DFT results

Q: What does r²SCAN+SOC give for a magnesium-on-silver substitution in Ag2SnSSe2 (Cm) (1 of 12 replaced) (remark: doubtful: it includes the strain energy of another functional's geometry)?
A: The ΔE_sub is -1.9 eV.

Q: What does HSE06 give for Au substituting for Cu (site 3 of 9) in Pd2AgCu9Sn4 (Pm) (1 in 18)?
A: The electronic DOS in a window of about ±0.4 eV centered on the Fermi energy is 0.240 states/eV per atom.